{"formula": "bare (0001) face of cobalt", "case": "reaction [C5H14NSi]* + MoO2Cl2 → Cl* + [C5H14NSi]MoO2Cl* at a full inhibitor layer of (dimethylamino)trimethylsilane (bound by SiMe3(NMe2) → SiC5H14N* + ½ H2; 2.0 per nm²), 1.47 nm² supercell", "xc": "rev-vdW-DF2//r²SCAN+rVV10", "remark": "not checked against measurements; other bonds change too", "adsorbed-product state energy with respect to the isolated reactants [eV]": -2.94}
{"formula": "m-HfO2", "case": "B-on-Hf substitution (B_Hf), lowest-energy configuration for each charge state", "xc": "HSE06 hybrid DFT", "remark": "not checked against measurements", "lowest principal value of the elastic dipole tensor for q = -1, EF = E_VBM (positive = expansive) [eV]": -4.7, "middle eigenvalue of the elastic dipole tensor, charge state -1, EF at the valence band maximum (positive for lattice expansion) [eV]": 1.0, "largest elastic dipole eigenvalue at charge -1, Fermi energy at the valence-band maximum (positive if the lattice expands) [eV]": 7.7}
{"formula": "fluorine-terminated m-HfO2(-111) with a F surface density of 18.3 nm⁻²", "case": "reaction Hf(HCOO)4* → Hf vacancy + Hf(HCOO)4(g) at a top Hf atom (originally bonded to already come out onto the surface, 6.3 Å from its site, and has 6 F), rebuilt surface geometry, in-plane cell area 1.31 nm²", "xc": "HSE06-D3(BJ)//r²SCAN+rVV10", "remark": "not checked against measurements; the surface has many rebuilt forms, and lower ones may exist; the surface is metastable, as it has a lower form", "E_des of the etch product [eV]": 4.38}
{"formula": "isolated system of one neutral tellurium atom and one neutral mercury atom", "case": "energies in the center-of-mass system, collision at zero impact parameter, lowest state found", "xc": "scalar-relativistic PBE0", "remark": "not checked against measurements", "closest-approach distance at 1000 eV [Å]": 0.776, "closest-approach distance at 3000 eV [Å]": 0.570}
{"formula": "individual Ir adatom at the Rh(111) B-step with triangular microfacets", "xc": "transition-state theory on RPBE with PBEsol's prefactor", "remark": "the same calculation in r2SCAN+rVV10 missed its lab check on barriers; the adatom is metastable, as it's lower once it enters or rearranges the surface; the prefactor is assumed, and may be tenfold off; only a scale, as the barrier is under 3 kT", "step-down rate per path via exchange with a step-edge atom at 250 °C [s⁻¹]": 2e+11, "step-down rate per path via exchange with a step-edge atom at 400 °C [s⁻¹]": 3.3e+11}
{"formula": "AlN(0001), with NH2 on three in four of the top Al atoms and NH3 on the rest", "case": "Mo(C6H6)2 adsorbed, 1.00 nm² cell", "xc": "rev-vdW-DF2//r²SCAN+rVV10", "remark": "not checked against measurements; a structure isn't fully relaxed; the polar slab has an unscreened field", "molecular E_ads, negative for exothermic adsorption [eV]": -0.52}
{"formula": "isolated system of one neutral iodine atom and one neutral osmium atom", "case": "energies in the center-of-mass system, collision at zero impact parameter, lowest state found", "xc": "scalar-relativistic PBE0", "remark": "not checked against measurements", "closest-approach distance at 300 eV [Å]": 1.015, "closest-approach distance at 1000 eV [Å]": 0.760, "closest-approach distance at 3000 eV [Å]": 0.560}
{"formula": "PH3 on the 2×1 Si(100) surface, each dimer half OH- and half H-terminated, with the OH ends all on one side of the row", "case": "coverage 0.85 × 10¹⁴ cm⁻², molecular state", "xc": "RPBE-D3//r²SCAN+rVV10", "remark": "not checked against measurements", "E_slab+ads − E_slab − E_ads,free [eV]": -0.29}
{"formula": "amorphous In-Ga-Zn oxide (In:Ga:Zn = 2:1:2)", "case": "In atom (neighbours O at 2.10, 2.10, 2.11, 2.17 and 2.32 Å; nearest metal Zn at 3.08 Å; 5.3 Å from the defect) at an O vacancy (charge +1; the missing O was bonded to 3 In; nearest metals In at 2.1 Å, In at 2.2 Å, In at 2.6 Å, In at 3.3 Å and Zn at 3.5 Å)", "xc": "r2SCAN meta-GGA", "remark": "a learned potential made the glass; this form is never the stable one in HSE06", "s-like net spin within the atom's PAW radius [electrons]": 0.002, "p-projected spin density integrated over the atomic PAW sphere [electrons]": 0.000, "local d spin magnetization in the PAW sphere [electrons]": 0.000}
{"formula": "gas-phase dissociation Co(CO)(NO)(NCMe) → Co(CO)(NCMe) + NO", "case": "NCMe: acetonitrile", "xc": "ωB97M-V//ωB97X-D3(BJ)", "remark": "not checked against measurements; the double hybrid and the other functionals disagree; spin-contaminated", "BDE(0 K) [eV]": 1.48}
{"formula": "gas-phase reaction GeCl2(NH2)2 → GeCl2(NH2) + NH2", "xc": "CCSD(T)//PBE0-D3(BJ)", "remark": "not checked against measurements", "BDE_298 [kJ/mol]": 363.5}
{"formula": "the gas-phase dissociation Si(nPr)(OMe)2⁻ → Si(nPr)(OMe)⁻ + OCH3", "xc": "ωB97M-V//ωB97X-D3(BJ)", "remark": "not checked against measurements", "D(0 K) [eV]": 4.41}
{"formula": "isolated system of one neutral copper atom and one neutral cadmium atom", "case": "energies in the center-of-mass system, collision at zero impact parameter, lowest state found", "xc": "scalar-relativistic r²SCAN", "remark": "not checked against measurements", "closest-approach distance at 1 eV [Å]": 1.942, "closest-approach distance at 3 eV [Å]": 1.805, "closest-approach distance at 10 eV [Å]": 1.590, "closest-approach distance at 30 eV [Å]": 1.361, "closest-approach distance at 100 eV [Å]": 1.098, "closest-approach distance at 300 eV [Å]": 0.852}
{"formula": "gas-phase abstraction reaction of H atoms with AlF3 to give AlF2 and HF", "xc": "PBE0-D3(BJ)//ωB97X-D3(BJ)", "remark": "the same calculation in ωB97M-V missed its lab check on activation energies; the saddle lies below the separated products", "H(TS) − H(separated reactants) at 298 K on the doublet (S = 1/2) surface [kJ/mol]": 60.6}
{"formula": "amorphous oxide of In and Zn in the atomic ratio 1:1", "case": "In atom (with a share of the trapped electrons; neighbours O at 2.13, 2.20, 2.25 and 2.26 Å; nearest metal In at 2.97 Å; 1.69 Å from the defect) at an O vacancy (charge 0; the missing O was bonded to 2 In and 1 Zn; nearest metals In at 1.7 Å, Zn at 1.7 Å, In at 1.8 Å, Zn at 3.4 Å and Zn at 3.5 Å)", "xc": "HSE06 on r²SCAN geometries", "remark": "such values missed their lab check, which had only other elements; a learned potential made the glass", "¹¹⁵In quadrupolar coupling constant C_Q [MHz]": -196, "asymmetry parameter of the nuclear quadrupole interaction": 0.36}
{"formula": "a-Al2O3 slab with 7.2 surface OH per nm²", "case": "reaction O-H* + HfCp2Cl2 → O-Hf(C5H5)Cl2* + CpH (HfCp2Cl2 = dichlorobis(cyclopentadienyl)hafnium), 1.11 nm² supercell", "xc": "r²SCAN+rVV10", "remark": "this method missed its lab check on barriers; one patch of a glass that a learned potential made; the slab has a lower form", "ΔE‡ (from the adsorbed state) [eV]": 0.95, "ΔETS (vs. separated reactants) [eV]": -0.44}